First-principles data

With r2SCAN-D4//ωB97X-D3(BJ), we obtain for gaseous NiBr(NH2) (name: amidobromonickel) (remark: the singlet is spin-contaminated, so the true gap is probably about twice this) an electronic energy of the singlet relative to the triplet of 0.47 eV.

Calculations on gaseous TiBr⁻ (triplet, anion of: titanium monobromide) with PBE0-D3(BJ)//ωB97X-D3(BJ) (remark: the singlet is spin-contaminated, so the true gap is probably about twice this) yield an electronic energy of the singlet relative to the triplet of 0.48 eV.

Calculations on gaseous MoCl2(NCMe) (name: (acetonitrile)dichloromolybdenum) with ωB97M-V//ωB97X-D3(BJ) (remark: the singlet is spin-contaminated, so the true gap is probably about twice this) yield an electronic energy of the singlet relative to the triplet of 0.31 eV.

Calculations on gaseous WCl2Br2 (name: dibromodichlorotungsten) with PBE0-D3(BJ)//ωB97X-D3(BJ) (remark: the singlet is spin-contaminated, so the true gap is probably about twice this) yield an electronic energy of the singlet relative to the triplet of 0.33 eV.